Calculated properties

ordered PdGa$_{0.25}$Al$_{0.75}$ (space group #146) by WC -> near-Fermi-level density of states (DOS, window half-width ≈ 0.4 eV) 0.274 states/eV per atom
hexagonal WC, lead-for-tungsten substitution, 1 in every 18 substituted by hybrid DFT (HSE06) -> substitutional energy 8.45 eV
TiBaS$_4$ (space group #15), zirconium-for-titanium substitution, 1 in every 8 substituted by MACE-MPA-0 (machine-learned potential) -> substitutional energy -0.53 eV
CuAl2-type FeGe$_2$, sodium-for-germanium substitution, 1 in every 16 substituted by HSE12s -> near-Fermi-level density of states (DOS, window half-width ≈ 0.4 eV) 0.261 states/eV per atom, spin polarization ratio near the Fermi energy 11.05 %, total magnetic moment per cell 19.99 μB, largest on-site spin moment 2.961 μB
Sr4Ag (space group I4/m) by hybrid DFT (HSE06) (remark: doubtful: it includes the strain energy of another functional's geometry) -> enthalpy of formation -0.06 eV per atom
ordered SrAuP$_{0.5}$As$_{0.5}$ (space group #187), neutral interstitial lithium atom, 24-atom supercell by vdW-DF3-opt2 -> calculated HOMO-LUMO gap 0.000 eV
FeRuTi$_6$ (space group #139) by DFT (PBEsol) -> volume 14.9 Å³ per atom
Zn$_4$La$_2$Ge$_2$CN (space group #12) by DFT (r2SCAN) -> calculated bandgap 0.00 eV
NiC2N2S2 (space group C2/m), neutral C interstitial, 42-atom cell by DFT (r2SCAN) -> total magnetic moment per cell 10 μB, largest on-site spin moment 1.490 μB
Ga$_2$Cu$_2$InMg$_7$ (space group #23), short dopant–dopant distance by DFT (PBEsol) (remark: doubtful) -> pair interaction energy (negative = attractive) 0.158 eV
Al$_2$Te$_3$ (space group #9), (010) surface plane, 6.3 Å thick by rev-vdW-DF2 -> CBM depth below vacuum 4.29 eV
GaPtLa$_2$ (space group #11), (010) surface plane, 13.0 Å thick by SG4 -> near-Fermi-level density of states (DOS, window half-width ≈ 0.2 eV) 1.067 states/eV per atom
V$_9$Te$_8$ (space group #1), niobium-for-vanadium substitution (site 1 of 9), 1 in every 18 substituted by DFT (r2SCAN) -> unit cell dimension a 7.144 Å, b lattice parameter 7.238 Å, unit-cell edge length c 7.565 Å, mean dopant–neighbour distance over the 8 closest atoms 2.784 Å, atomic volume change ΔΩ/Ω$_0$ 0.705 %
BaPt4In6 (space group P-6m2), Ga substituting for In (12-fold site), 1 in 18 by DFT (PBEsol) -> substitutional energy -0.01 eV
Pt$_4$Pd$_2$Y$_2$Si (space group #12) by DFT (PBEsol) (remark: doubtful: the cell and its end members may not have kept one structure) -> mixing energy relative to Y$_2$Pt$_6$Si and Y$_2$Pd$_6$Si in the R$\bar{3}$m structure -12.80 meV atom⁻¹
Se2Te (space group C2) by rev-vdW-DF2 (remark: doubtful) -> unit cell dimension a 7.333 Å, b lattice parameter 4.129 Å, average nearest-neighbour interatomic distance 2.570 Å, mean separation ⟨d⟩ between tellurium and its 2 closest neighbors 2.687 Å
Zn$_2$Ni$_3$Ti (space group #123) by OFR2 -> near-Fermi-level density of states (DOS, window half-width ≈ 0.2 eV) 0.666 states/eV per atom
FrTl2In (space group P21/m), neutral In vacancy, 32-atom cell by hybrid DFT (HSE06) -> near-Fermi-level density of states (DOS, window half-width ≈ 0.4 eV) 0.425 states/eV per atom
CuRh$_4$ (space group #166), (10$\bar{1}$1) surface plane, 4.6 Å thick by HSE12s (remark: doubtful: it includes the strain energy of another functional's geometry) -> surface energy σ 2.35 J/m^2
GaZnZr$_4$C$_2$ (space group #187), (11$\bar{2}$0) surface plane, 4.9 Å thick by hybrid DFT (HSE06) -> near-Fermi-level density of states (DOS, window half-width ≈ 0.2 eV) 0.623 states/eV per atom
Sn$_4$GaZn$_3$Ba$_2$ (space group #115) by DFT (r2SCAN) -> near-Fermi-level density of states (DOS, window half-width ≈ 0.4 eV) 0.273 states/eV per atom
Sn$_2$Pd$_2$Y (space group #129) by DFT (PBEsol) (remark: without LO-TO splitting) -> ω$_{max}$(Γ) 233 1/cm
ordered Mg$_{0.5}$Cd$_{0.5}$S$_{0.75}$Se$_{0.25}$ (space group #8) by sX-LDA -> calculated minimum direct band gap 2.341 eV
Cu$_2$AgY$_3$ (space group #123), (110) surface plane, 4.9 Å thick by N12 -> near-Fermi-level density of states (DOS, window half-width ≈ 0.2 eV) 1.138 states/eV per atom